Calculated properties

Formula	System	Theory	Remark	Total energy of the corresponding bulk phase relative to the bulk m-phase (P21/c) [meV per cation]
t-ZrO2 (001) slab in vacuum (P42/nmc, 6 cation layers)	indexing cell 3.6 Å × 3.6 Å × 5.2 Å, HCl uptake of 1 per 26 Å² per side	HSE06 on r2SCAN+rVV10 geometries	not checked against measurements	95.3
unsupported c-HfO2(111) film (P-43m, 5 cation layers)	adsorbate density 1 HF/44 Å² on each face	LDA on r2SCAN+rVV10 geometries	not checked against measurements	127.7
freestanding Hf0.5Zr0.5O2 membrane with (110) faces and 8 cation layers, derived from the polar oIII polymorph (Pca2_1)	polar axis: c, ordering: alternate Hf/Zr planes, surface substitution: O → 2 F, count on each face: 3 per 37 Å² cell	LDA on r2SCAN+rVV10 geometries	not checked against measurements	43.9